Simulation summary

Within GGA-PBE, Ta3W5ReRu [P4mm, #99] is found to have a density of 17.77 g/cm³, an energy above competing phases of 33 meV/atom, a cohesive energy of 8.26 eV/atom and a states at Fermi level of 0.61 per eV per atom.
Within phonons alone in PBEsol, at 300 K, Pd4Cu3Zn [Im-3m, #229] is found to have a mean free path of electrons at 300 K of 52.5 nm.
Lu2C2IBr [Cm, #8] was studied in r2SCAN+rVV10, where its least plasma energy over polarisations equals 0.52 eV, its share of sunlight that a flat surface absorbs equals 58 %, its plasmonic quality −ε1/ε2 at 633 nm equals 0.00 and its reflectance at 633 nm equals 34 %.
Sc2Ir [Pnma, #62] was studied in r²SCAN, where its energy of formation equals -0.8 eV/atom.
SrCa3Pt [Cmmm] was studied in r²SCAN, where its theoretical band gap equals 0.0 eV.
Within r²SCAN, Rb2PdO2 [I4/mmm] is found to have a net moment of 0.0 μB/atom.
Within HSE, K2(ClF4)(HF2) [P4/mbm, #127] is found to have a theoretical least direct gap of 5.97 eV, a density of 2.40 g/cm³ and an energy above competing phases of 7 meV/atom.
Within r2SCAN+rVV10, YOS [P-3m1, #164] is found to have a density of 4.27 g/cm³, an energy above competing phases of 186 meV/atom and a cohesive energy of 6.21 eV/atom.